When RuCo2Ni2Si10 (I4mm) is calculated with PW91 (remark: doubtful: it includes the strain energy of another functional's geometry), the energy of formation is -0.3 eV/atom.
We ran PBE+U on Cr3LiK2F12 (R-3m) and found that its energy of formation is -3.1 eV/atom.
When Hf2CO (R-3m) is calculated with DFT (PBEsol), the energy of formation is -1.8 eV/atom.
We ran MACE-MPA-0 (machine-learned potential) on SnTi2Pb3O9 (Cm) and found that its energy of formation is -2.2 eV/atom.
When CuCdMg2O4 (P4mm) is calculated with DFT (LDA) (remark: doubtful: it includes the strain energy of another functional's geometry), the energy of formation is -1.6 eV/atom.
We ran DFT (PBEsol) on CaCsIBr2 (P4/mmm) (remark: doubtful: it includes the strain energy of another functional's geometry) and found that its energy of formation is -2.0 eV/atom.
We ran PET-MAD-S 1.6 (machine-learned potential) on LiPd2Sn (Fm-3m) and found that its energy of formation is -0.7 eV/atom.
When PdSrO2 (P4/mmm) is calculated with MACE-MPA-0 (machine-learned potential), the energy of formation is -1.7 eV/atom.